Computed values

## hafnon (HfSiO4)
r2SCAN meta-GGA results
maximum acousto-optical figure of merit n⁶p²/(ρv³) for longitudinal sound waves: 0.48 10⁻¹⁵ s³/kg
maximum n⁷p²/(ρv) for Brillouin scattering: 41.4 10⁻⁹ m² s/kg
orientation-averaged dn/dp: -0.24 10⁻³ per GPa
largest stress-optical coefficient: 7.15 per TPa

## InPF6 (R-3)
r²SCAN+rVV10 results
maximum acousto-optical figure of merit n⁶p²/(ρv³) for longitudinal sound waves: 15.11 10⁻¹⁵ s³/kg
maximum n⁷p²/(ρv) for Brillouin scattering: 150.7 10⁻⁹ m² s/kg
orientation-averaged dn/dp: 20.25 10⁻³ per GPa

## BiGaO3 (Pcca)
r²SCAN+rVV10 results
maximum acousto-optical figure of merit n⁶p²/(ρv³) for longitudinal sound waves: 3.64 10⁻¹⁵ s³/kg
maximum n⁷p²/(ρv) for Brillouin scattering: 118.9 10⁻⁹ m² s/kg
orientation-averaged dn/dp: 4.35 10⁻³ per GPa
largest stress-optical coefficient: 11.7 per TPa

## TlInS2-III
r²SCAN+rVV10 results
maximum acousto-optical figure of merit n⁶p²/(ρv³) for longitudinal sound waves: 26.61 10⁻¹⁵ s³/kg
maximum n⁷p²/(ρv) for Brillouin scattering: 1214 10⁻⁹ m² s/kg
orientation-averaged dn/dp: 20.03 10⁻³ per GPa
largest stress-optical coefficient: 22.44 per TPa

## Bi6WO12 (R-3)
r²SCAN+rVV10 results
maximum acousto-optical figure of merit n⁶p²/(ρv³) for longitudinal sound waves: 63.35 10⁻¹⁵ s³/kg
maximum n⁷p²/(ρv) for Brillouin scattering: 1163.4 10⁻⁹ m² s/kg
orientation-averaged dn/dp: 16.70 10⁻³ per GPa
largest stress-optical coefficient: 42.9 per TPa

## Hf7ZrO16 (I-4m2)
r²SCAN+rVV10 results
maximum acousto-optical figure of merit n⁶p²/(ρv³) for longitudinal sound waves: 1.22 10⁻¹⁵ s³/kg
maximum n⁷p²/(ρv) for Brillouin scattering: 72.0 10⁻⁹ m² s/kg
orientation-averaged dn/dp: 1.15 10⁻³ per GPa
largest stress-optical coefficient: 3.92 per TPa

## Cs2Bi2ZnS5 (Pnma)
r²SCAN+rVV10 results
maximum acousto-optical figure of merit n⁶p²/(ρv³) for longitudinal sound waves: 31.14 10⁻¹⁵ s³/kg
maximum n⁷p²/(ρv) for Brillouin scattering: 1033 10⁻⁹ m² s/kg
orientation-averaged dn/dp: 24.09 10⁻³ per GPa
largest stress-optical coefficient: 32.03 per TPa

## ordered In1.5Ga0.5O3 (R-3)
r2SCAN meta-GGA results
maximum acousto-optical figure of merit n⁶p²/(ρv³) for longitudinal sound waves: 2.66 10⁻¹⁵ s³/kg
maximum n⁷p²/(ρv) for Brillouin scattering: 126.9 10⁻⁹ m² s/kg
orientation-averaged dn/dp: -4.36 10⁻³ per GPa
largest stress-optical coefficient: 3.96 per TPa

## cubic spinel Zn2GeO4
r2SCAN meta-GGA results
maximum acousto-optical figure of merit n⁶p²/(ρv³) for longitudinal sound waves: 1.75 10⁻¹⁵ s³/kg
maximum n⁷p²/(ρv) for Brillouin scattering: 36.9 10⁻⁹ m² s/kg
orientation-averaged dn/dp: -2.58 10⁻³ per GPa
largest stress-optical coefficient: 4.13 per TPa

## ordered ZnTe0.25Se0.75 (P-43m)
r²SCAN+rVV10 results
maximum acousto-optical figure of merit n⁶p²/(ρv³) for longitudinal sound waves: 6.73 10⁻¹⁵ s³/kg
maximum n⁷p²/(ρv) for Brillouin scattering: 18.1 10⁻⁹ m² s/kg
orientation-averaged dn/dp: -3.18 10⁻³ per GPa
largest stress-optical coefficient: 23.6 per TPa

## monoclinic Dy2O3 (C2/m)
r²SCAN+rVV10 results
maximum acousto-optical figure of merit n⁶p²/(ρv³) for longitudinal sound waves: 0.87 10⁻¹⁵ s³/kg
maximum n⁷p²/(ρv) for Brillouin scattering: 56.9 10⁻⁹ m² s/kg
orientation-averaged dn/dp: 1.20 10⁻³ per GPa
largest stress-optical coefficient: 4.80 per TPa

## double perovskite Ba2MgWO6 (Fm-3m)
r²SCAN+rVV10 results
maximum acousto-optical figure of merit n⁶p²/(ρv³) for longitudinal sound waves: 0.42 10⁻¹⁵ s³/kg
maximum n⁷p²/(ρv) for Brillouin scattering: 27.0 10⁻⁹ m² s/kg
orientation-averaged dn/dp: 2.19 10⁻³ per GPa
largest stress-optical coefficient: 1.31 per TPa

## Cu2CdSiSeS3 (Cm)
r²SCAN+rVV10 results
maximum acousto-optical figure of merit n⁶p²/(ρv³) for longitudinal sound waves: 12.96 10⁻¹⁵ s³/kg
maximum n⁷p²/(ρv) for Brillouin scattering: 399.6 10⁻⁹ m² s/kg
orientation-averaged dn/dp: -0.24 10⁻³ per GPa
largest stress-optical coefficient: 36.6 per TPa

## γ-Ge3N4 (Fd-3m)
r²SCAN+rVV10 results
maximum acousto-optical figure of merit n⁶p²/(ρv³) for longitudinal sound waves: 6.23 10⁻¹⁵ s³/kg
maximum n⁷p²/(ρv) for Brillouin scattering: 216 10⁻⁹ m² s/kg
orientation-averaged dn/dp: -5.76 10⁻³ per GPa
largest stress-optical coefficient: 5.00 per TPa

## chalcopyrite CuGaTe2
r²SCAN+rVV10 results
maximum acousto-optical figure of merit n⁶p²/(ρv³) for longitudinal sound waves: 117.49 10⁻¹⁵ s³/kg
maximum n⁷p²/(ρv) for Brillouin scattering: 1474 10⁻⁹ m² s/kg
orientation-averaged dn/dp: -26.71 10⁻³ per GPa
largest stress-optical coefficient: 36.95 per TPa

## ordered CdTe0.8Se0.2 (P3m1)
r²SCAN+rVV10 results
maximum acousto-optical figure of merit n⁶p²/(ρv³) for longitudinal sound waves: 14.50 10⁻¹⁵ s³/kg
maximum n⁷p²/(ρv) for Brillouin scattering: 15.4 10⁻⁹ m² s/kg
orientation-averaged dn/dp: -7.41 10⁻³ per GPa
largest stress-optical coefficient: 39.7 per TPa

## CaCuSF (P4/nmm)
r²SCAN+rVV10 results
maximum acousto-optical figure of merit n⁶p²/(ρv³) for longitudinal sound waves: 1.79 10⁻¹⁵ s³/kg
maximum n⁷p²/(ρv) for Brillouin scattering: 146 10⁻⁹ m² s/kg
orientation-averaged dn/dp: 2.60 10⁻³ per GPa
largest stress-optical coefficient: 10.5 per TPa

## orthorhombic LaScO3 (Pnma)
r²SCAN+rVV10 results
maximum acousto-optical figure of merit n⁶p²/(ρv³) for longitudinal sound waves: 0.45 10⁻¹⁵ s³/kg
maximum n⁷p²/(ρv) for Brillouin scattering: 43.8 10⁻⁹ m² s/kg
orientation-averaged dn/dp: 0.91 10⁻³ per GPa
largest stress-optical coefficient: 3.57 per TPa

## Ba2Si3O8 (P21/c)
r²SCAN+rVV10 results
maximum acousto-optical figure of merit n⁶p²/(ρv³) for longitudinal sound waves: 2.05 10⁻¹⁵ s³/kg
maximum n⁷p²/(ρv) for Brillouin scattering: 87.2 10⁻⁹ m² s/kg
orientation-averaged dn/dp: 5.48 10⁻³ per GPa
largest stress-optical coefficient: 5.87 per TPa

## orthorhombic Cu2ZnSiS4
r²SCAN+rVV10 results
maximum acousto-optical figure of merit n⁶p²/(ρv³) for longitudinal sound waves: 3.92 10⁻¹⁵ s³/kg
maximum n⁷p²/(ρv) for Brillouin scattering: 351 10⁻⁹ m² s/kg
orientation-averaged dn/dp: 3.21 10⁻³ per GPa
largest stress-optical coefficient: 20.05 per TPa

## Zn3TeSe2 (Cc)
r²SCAN+rVV10 results
maximum acousto-optical figure of merit n⁶p²/(ρv³) for longitudinal sound waves: 7.13 10⁻¹⁵ s³/kg
maximum n⁷p²/(ρv) for Brillouin scattering: 24.3 10⁻⁹ m² s/kg
orientation-averaged dn/dp: -3.04 10⁻³ per GPa
largest stress-optical coefficient: 25 per TPa

## zircon-type ThGeO4
r²SCAN+rVV10 results
maximum acousto-optical figure of merit n⁶p²/(ρv³) for longitudinal sound waves: 0.83 10⁻¹⁵ s³/kg
maximum n⁷p²/(ρv) for Brillouin scattering: 44.7 10⁻⁹ m² s/kg
orientation-averaged dn/dp: 0.06 10⁻³ per GPa
largest stress-optical coefficient: 18.12 per TPa

## gamma-Cu3SbS3
r²SCAN+rVV10 results
maximum acousto-optical figure of merit n⁶p²/(ρv³) for longitudinal sound waves: 241.96 10⁻¹⁵ s³/kg
maximum n⁷p²/(ρv) for Brillouin scattering: 8059.3 10⁻⁹ m² s/kg
orientation-averaged dn/dp: 49.55 10⁻³ per GPa
largest stress-optical coefficient: 54 per TPa

## ordered ZnTe0.25S0.75 (R3m)
r²SCAN+rVV10 results
maximum acousto-optical figure of merit n⁶p²/(ρv³) for longitudinal sound waves: 2.73 10⁻¹⁵ s³/kg
maximum n⁷p²/(ρv) for Brillouin scattering: 72.2 10⁻⁹ m² s/kg
orientation-averaged dn/dp: -0.46 10⁻³ per GPa
largest stress-optical coefficient: 18.8 per TPa

## Bi3VO7 (P-1)
r²SCAN+rVV10 results
maximum acousto-optical figure of merit n⁶p²/(ρv³) for longitudinal sound waves: 27.00 10⁻¹⁵ s³/kg
maximum n⁷p²/(ρv) for Brillouin scattering: 735 10⁻⁹ m² s/kg
orientation-averaged dn/dp: 19.07 10⁻³ per GPa
largest stress-optical coefficient: 11.33 per TPa

## BeGeSb2 (I-42d)
r²SCAN+rVV10 results
maximum acousto-optical figure of merit n⁶p²/(ρv³) for longitudinal sound waves: 50.65 10⁻¹⁵ s³/kg
maximum n⁷p²/(ρv) for Brillouin scattering: 1179 10⁻⁹ m² s/kg
orientation-averaged dn/dp: -22.68 10⁻³ per GPa
largest stress-optical coefficient: 26.05 per TPa

## Rb2Se5 (P2_12_12_1)
r²SCAN+rVV10 results
maximum acousto-optical figure of merit n⁶p²/(ρv³) for longitudinal sound waves: 920.95 10⁻¹⁵ s³/kg
maximum n⁷p²/(ρv) for Brillouin scattering: 5761 10⁻⁹ m² s/kg
orientation-averaged dn/dp: 142.93 10⁻³ per GPa
largest stress-optical coefficient: 163.6 per TPa

## MgZn3S4 (P-43m)
r²SCAN+rVV10 results
maximum acousto-optical figure of merit n⁶p²/(ρv³) for longitudinal sound waves: 0.98 10⁻¹⁵ s³/kg
maximum n⁷p²/(ρv) for Brillouin scattering: 49.3 10⁻⁹ m² s/kg
orientation-averaged dn/dp: 0.83 10⁻³ per GPa
largest stress-optical coefficient: 16.9 per TPa

## Bi6MoO12 (R-3)
r²SCAN+rVV10 results
maximum acousto-optical figure of merit n⁶p²/(ρv³) for longitudinal sound waves: 109.04 10⁻¹⁵ s³/kg
maximum n⁷p²/(ρv) for Brillouin scattering: 2041.9 10⁻⁹ m² s/kg
orientation-averaged dn/dp: 20.99 10⁻³ per GPa
largest stress-optical coefficient: 64.6 per TPa

## Ca4Bi2O (I4/mmm)
r²SCAN+rVV10 results
maximum acousto-optical figure of merit n⁶p²/(ρv³) for longitudinal sound waves: 7.30 10⁻¹⁵ s³/kg
maximum n⁷p²/(ρv) for Brillouin scattering: 257 10⁻⁹ m² s/kg
orientation-averaged dn/dp: 1.73 10⁻³ per GPa
largest stress-optical coefficient: 17.22 per TPa

## orthorhombic SrSnO3 (Pnma)
r²SCAN+rVV10 results
maximum acousto-optical figure of merit n⁶p²/(ρv³) for longitudinal sound waves: 2.15 10⁻¹⁵ s³/kg
maximum n⁷p²/(ρv) for Brillouin scattering: 54.0 10⁻⁹ m² s/kg
orientation-averaged dn/dp: -3.83 10⁻³ per GPa
largest stress-optical coefficient: 3.62 per TPa

## Ag2MoO4 (Fd-3m)
r2SCAN meta-GGA results
maximum acousto-optical figure of merit n⁶p²/(ρv³) for longitudinal sound waves: 35.43 10⁻¹⁵ s³/kg
maximum n⁷p²/(ρv) for Brillouin scattering: 626.6 10⁻⁹ m² s/kg
orientation-averaged dn/dp: 15.75 10⁻³ per GPa
largest stress-optical coefficient: 41.45 per TPa